Computed values

Task: estimate the r²SCAN result for CaPt3 (Pm-3m).
Answer: ΔH_f -0.63 eV per atom

Experimentally, CuI (marshite, F-43m) has a formation enthalpy of -67.8 kJ/mol (298 K).
Task: estimate the r²SCAN+D4 result for CuI-V.
Answer: ΔH_f -0.16 eV per atom